Simulation summary

HSE gives the oxygen vacancy with added NH near the interface of Al$_2$O$_3$ on silicon(001) (0.2 Å into the amorphous Al2O3 from interface 1, the upper (001) face of Si against Al2O3) (remark: one site in one model; not checked against measurements) a passivation energy with atoms taken from or released to N$_2$ and H$_2$ molecules, E$_F$ at mid-gap of Si (negative exothermic) of -1.86 eV and a ΔE$_r$ of passivation by NH$_3$ releasing H$_2$ (ΔE$_r$ < 0 exothermic), E$_F$ = midgap of Si of -0.75 eV.